compound & method & remark & bond dissociation energy at 0 K [eV] \\
\hline
gas-phase dissociation BH2(OiPr) → BH2 + OiPr & PBE0-D3(BJ)//ωB97X-D3(BJ) & not checked against measurements & 5.88 \\